First-principles data

[DFT (PBEsol)] trigonal Zr30In5CBi18 (P-31m): net magnetization = 0.0 μB per atom
[r2SCAN meta-GGA] trigonal Ba2LuScH2O4 (P3121): atomic volume = 15 Å³ per atom
[r2SCAN meta-GGA] tetragonal Si24O48(O2) (P4/mmm): atomic volume = 23 Å³ per atom
[r²SCANh] triclinic Ag16Al15SbTe8S24 (P1), spin polarisation off: atomic volume = 24 Å³ per atom